{"compound": "CaZn3Al2", "space_group": "Cmcm", "method": "r2SCAN", "stiffness matrix element C44 [GPa]": 14.9, "stiffness matrix element C55 [GPa]": 36.1, "stiffness matrix element C66 [GPa]": 66.3}
{"compound": "Y₄GaSe₂S", "space_group": "P2/m, No. 10", "method": "r2SCAN", "stiffness matrix element C11 [GPa]": 134, "stiffness matrix element C12 [GPa]": 44.6, "stiffness matrix element C13 [GPa]": 47.1, "stiffness matrix element C22 [GPa]": 116, "stiffness matrix element C23 [GPa]": 59.5, "stiffness matrix element C33 [GPa]": 124}
{"compound": "C₁₂H₁₄N₂OS", "space_group": "P-1, No. 2", "method": "r2SCAN+rVV10", "stiffness matrix element C24 [GPa]": 7.3, "stiffness matrix element C25 [GPa]": 0.4, "stiffness matrix element C26 [GPa]": -3.5, "stiffness matrix element C34 [GPa]": 1.1, "stiffness matrix element C35 [GPa]": 3.1, "stiffness matrix element C36 [GPa]": 1.2}
{"compound": "CoNi₆Rh₂", "space_group": "C2/m, No. 12", "method": "r2SCAN", "stiffness matrix element C44 [GPa]": 154, "stiffness matrix element C55 [GPa]": 89.2, "stiffness matrix element C66 [GPa]": 141, "stiffness matrix element C15 [GPa]": 29.6, "stiffness matrix element C25 [GPa]": 13.4, "stiffness matrix element C35 [GPa]": -42.8}
{"compound": "C₁₂H₃₂O₂₂Yb₂", "space_group": "P-1, No. 2", "method": "r2SCAN+rVV10", "stiffness matrix element C44 [GPa]": 11.3, "stiffness matrix element C55 [GPa]": 19.8, "stiffness matrix element C66 [GPa]": 13.7, "stiffness matrix element C14 [GPa]": 1.5, "stiffness matrix element C15 [GPa]": 1.9, "stiffness matrix element C16 [GPa]": 5.5}
{"compound": "Mg₁₄GaBi", "space_group": "Amm2, No. 38", "method": "r2SCAN", "stiffness matrix element C11 [GPa]": 73.8, "stiffness matrix element C12 [GPa]": 25.2, "stiffness matrix element C13 [GPa]": 25.3, "stiffness matrix element C22 [GPa]": 69.1, "stiffness matrix element C23 [GPa]": 29.6, "stiffness matrix element C33 [GPa]": 68.1}
{"compound": "TiCo₂B₄", "space_group": "Immm, No. 71", "method": "r2SCAN", "stiffness matrix element C44 [GPa]": 232, "stiffness matrix element C55 [GPa]": 210, "stiffness matrix element C66 [GPa]": 208}
{"compound": "orthorhombic palladium diselenide", "space_group": "Pbca, No. 61", "method": "r2SCAN+rVV10", "stiffness matrix element C44 [GPa]": 5.4, "stiffness matrix element C55 [GPa]": 10.7, "stiffness matrix element C66 [GPa]": 51.6}
{"compound": "ordered Bi₂Te₀.₅S₂.₅", "space_group": "C2/m, No. 12", "method": "r2SCAN+rVV10", "stiffness matrix element C46 [GPa]": -6.4}
{"compound": "La3Ga4Ge4", "space_group": "P2/m", "method": "r2SCAN", "stiffness matrix element C46 [GPa]": 12.9}
{"compound": "C₂₆H₁₆N₄O₄", "space_group": "P-1, No. 2", "method": "r2SCAN+rVV10", "stiffness matrix element C45 [GPa]": 3.0, "stiffness matrix element C46 [GPa]": 0.8, "stiffness matrix element C56 [GPa]": 0.2}
{"compound": "Fe₃(O₂)₄(PO₄)₂", "space_group": "P-1, No. 2", "method": "r2SCAN+U+rVV10", "stiffness matrix element C11 [GPa]": 62.9, "stiffness matrix element C12 [GPa]": 27.9, "stiffness matrix element C13 [GPa]": 11.8, "stiffness matrix element C22 [GPa]": 66.7, "stiffness matrix element C23 [GPa]": 11.3, "stiffness matrix element C33 [GPa]": 19.4}
{"compound": "Rb2MoAs2O9", "space_group": "P-1", "method": "r2SCAN", "stiffness matrix element C11 [GPa]": 45.0, "stiffness matrix element C12 [GPa]": 13.3, "stiffness matrix element C13 [GPa]": 29.3, "stiffness matrix element C22 [GPa]": 44.5, "stiffness matrix element C23 [GPa]": 13.4, "stiffness matrix element C33 [GPa]": 73.6}
{"compound": "C16H22CdN4O8", "space_group": "P-1", "method": "r2SCAN+rVV10", "stiffness matrix element C24 [GPa]": -6.7, "stiffness matrix element C25 [GPa]": 2.4, "stiffness matrix element C26 [GPa]": 10.0, "stiffness matrix element C34 [GPa]": -2.9, "stiffness matrix element C35 [GPa]": 1.2, "stiffness matrix element C36 [GPa]": 1.7}
{"compound": "wolframite-type nickel molybdate", "space_group": "P2/c, No. 13", "method": "r2SCAN+U", "stiffness matrix element C44 [GPa]": 73.1, "stiffness matrix element C55 [GPa]": 93.5, "stiffness matrix element C66 [GPa]": 26.5, "stiffness matrix element C15 [GPa]": -11.0, "stiffness matrix element C25 [GPa]": 5.7, "stiffness matrix element C35 [GPa]": -33.5}
{"compound": "NpPt", "space_group": "Cmcm, No. 63", "method": "r2SCAN", "stiffness matrix element C44 [GPa]": 38.4, "stiffness matrix element C55 [GPa]": 44.5, "stiffness matrix element C66 [GPa]": 19.6}
{"compound": "BeAs2", "space_group": "P21/c", "method": "r2SCAN", "stiffness matrix element C46 [GPa]": 3.3}
{"compound": "MgSc₂HfN₄", "space_group": "P2/m, No. 10", "method": "r2SCAN", "stiffness matrix element C46 [GPa]": -23.6}
{"compound": "K2Co3V2O8(OH)2", "space_group": "C2/m", "method": "r2SCAN+U", "stiffness matrix element C11 [GPa]": 95.2, "stiffness matrix element C12 [GPa]": 35.5, "stiffness matrix element C13 [GPa]": 46.3, "stiffness matrix element C22 [GPa]": 138, "stiffness matrix element C23 [GPa]": 54.3, "stiffness matrix element C33 [GPa]": 156}
{"compound": "Y₃MoO₆", "space_group": "R-3, No. 148", "method": "r2SCAN+U", "stiffness matrix element C15 [GPa]": 3.0}
{"compound": "AuInSe₂", "space_group": "P4₂/m, No. 84", "method": "r2SCAN+rVV10", "stiffness matrix element C16 [GPa]": 0.3}
{"compound": "apatite-type Ba₂La₃Si₃O₁₂F", "method": "r2SCAN", "stiffness matrix element C11 [GPa]": 177, "stiffness matrix element C12 [GPa]": 82.6, "stiffness matrix element C13 [GPa]": 68.1, "stiffness matrix element C33 [GPa]": 177, "stiffness matrix element C44 [GPa]": 47.3}
{"compound": "PbAl2I2Br6", "space_group": "C2/m", "method": "r2SCAN+rVV10", "stiffness matrix element C44 [GPa]": 4.9, "stiffness matrix element C55 [GPa]": 6.6, "stiffness matrix element C66 [GPa]": 4.3, "stiffness matrix element C15 [GPa]": -0.1, "stiffness matrix element C25 [GPa]": -1.0, "stiffness matrix element C35 [GPa]": 2.2}
{"compound": "Ba₂TiS₄", "space_group": "P2₁/m, No. 11", "method": "r2SCAN+rVV10", "stiffness matrix element C44 [GPa]": 18.7, "stiffness matrix element C55 [GPa]": 24.1, "stiffness matrix element C66 [GPa]": 11.5, "stiffness matrix element C15 [GPa]": -17.5, "stiffness matrix element C25 [GPa]": -2.1, "stiffness matrix element C35 [GPa]": 2.8}
{"compound": "Y₆Sb₂AsSe₃", "space_group": "C2/m, No. 12", "method": "r2SCAN+rVV10", "stiffness matrix element C11 [GPa]": 165, "stiffness matrix element C12 [GPa]": 27.3, "stiffness matrix element C13 [GPa]": 29.1, "stiffness matrix element C22 [GPa]": 137, "stiffness matrix element C23 [GPa]": 68.0, "stiffness matrix element C33 [GPa]": 132}
{"compound": "La₄GeTe₂Se", "space_group": "P2/m, No. 10", "method": "r2SCAN+rVV10", "stiffness matrix element C46 [GPa]": 22.9}
{"compound": "Cu₂InIrO₆", "space_group": "C2/c, No. 15", "method": "r2SCAN", "stiffness matrix element C44 [GPa]": 64.4, "stiffness matrix element C55 [GPa]": 34.0, "stiffness matrix element C66 [GPa]": 0.1, "stiffness matrix element C15 [GPa]": 1.0, "stiffness matrix element C25 [GPa]": 5.4, "stiffness matrix element C35 [GPa]": -12.2}
{"compound": "Ca₂NbVO₆", "space_group": "P-1, No. 2", "method": "r2SCAN+U", "stiffness matrix element C11 [GPa]": 283, "stiffness matrix element C12 [GPa]": 118, "stiffness matrix element C13 [GPa]": 121, "stiffness matrix element C22 [GPa]": 287, "stiffness matrix element C23 [GPa]": 120, "stiffness matrix element C33 [GPa]": 314}
{"compound": "LiNi₂P₂", "space_group": "I4/mmm, No. 139", "method": "r2SCAN", "stiffness matrix element C11 [GPa]": 221, "stiffness matrix element C12 [GPa]": 57.2, "stiffness matrix element C13 [GPa]": 94.3, "stiffness matrix element C33 [GPa]": 269, "stiffness matrix element C44 [GPa]": 45.7, "stiffness matrix element C66 [GPa]": 21.4}
{"compound": "Sc₂CoPt", "space_group": "Fm-3m, No. 225", "method": "r2SCAN", "stiffness matrix element C11 [GPa]": 206, "stiffness matrix element C12 [GPa]": 87.9, "stiffness matrix element C44 [GPa]": 69.3}
{"compound": "Ca₂Ag₇", "space_group": "Cmcm, No. 63", "method": "r2SCAN", "stiffness matrix element C11 [GPa]": 109, "stiffness matrix element C12 [GPa]": 55.2, "stiffness matrix element C13 [GPa]": 48.3, "stiffness matrix element C22 [GPa]": 107, "stiffness matrix element C23 [GPa]": 51.0, "stiffness matrix element C33 [GPa]": 118}
{"compound": "MgAg₆Ga₂", "space_group": "C2/m, No. 12", "method": "r2SCAN", "stiffness matrix element C44 [GPa]": 40.2, "stiffness matrix element C55 [GPa]": 16.2, "stiffness matrix element C66 [GPa]": 41.4, "stiffness matrix element C15 [GPa]": 18.3, "stiffness matrix element C25 [GPa]": -0.7, "stiffness matrix element C35 [GPa]": -13.5}